NiAl (No. 221), vacancy-assisted palladium migration, on Al's site, paired with a vacancy of Al | RPBE on r2SCAN geometries (remark: not checked against measurements) | impurity–vacancy binding energy (positive if attractive): 0.29 eV